Calculated properties

monoclinic Ba2Bi2O2S3 (C2/m, #12), -2.25% biaxial strain in the (100) plane, other dimensions held by r2SCAN => ε(0) 37.3
tetragonal Al5PSb4 (I-4, #82) by PBEsol (remark: without LO-TO splitting) => highest optical phonon frequency at Γ 390 cm^-1
rhombohedral rubidium niobate (R3m, #160) by SevenNet-l3i5 (machine-learned potential) => lowest Γ-point phonon frequency excluding acoustic modes (imaginary reported as negative) 147.9 cm^-1
tetragonal Ba2Cr2OSe2F2 (I4/mmm, #139) by r2SCAN (remark: not the ground state) => formation energy from the elements -2.45 eV per atom
tetragonal AgSn3 (P4/mmm, #123) by HSEsol+SOC => mean atomic volume 23.6 Å3/atom
BaGaBO3F2 (P63/m), on the lattice of BaAlBO3F2 by HSE06+BSE => binding energy E_bind of the lowest momentum-direct exciton 0.970 eV, index of refraction n at a wavelength of 589 nm accounting for electron-hole attraction 1.767
orthorhombic SnHg2Cd2S5 (Imm2, #44) by r²SCAN-L => electron effective mass m* 0.19 m_e
BaSrPb4Te6 (C2/m) by PET-OMat-S (machine-learned potential) => mean atomic volume 37.4 Å3/atom
cubic manganese aluminum (Pm-3m, #221) by SCAN+rVV10 => density of states within about 0.2 eV of the Fermi energy 0.520 states/eV per atom, average Fermi velocity 5.268 10⁵ m/s, spin polarisation near the Fermi level -44.66 %, maximum site-projected spin moment 3.345 Bohr magnetons; vs experiment: MnAl (τ, P4/mmm): ordered moment = 1.94 μB (for Mn)
L12-ordered CrPt3 by PBEsol (remark: doubtful) => average Fermi velocity 2.991 10⁵ m/s
monoclinic Pb2GeSiTe8 (C2/m, #12) by PBEsol => formation energy from the elements 0.09 eV per atom
tetragonal VIr2Zn (P4/mmm, #123), -2% biaxial strain in the (001) plane by PET-OMat-S (machine-learned potential) (remark: without LO-TO splitting) => highest optical phonon frequency at Γ 272 cm^-1